DFT results

trigonal K3H2F (space group P-3m1, #164) | evGW0@r2SCAN | calculated electronic band gap: 6.8 eV
ceria (cerium dioxide) (space group Fm-3m, #225), (111) in-plane biaxial strain of +1% | LAK | calculated electronic band gap: 2.1 eV [expt.: unstrained CeO2 (Fm-3m): band gap 3.2 eV (approximate value)]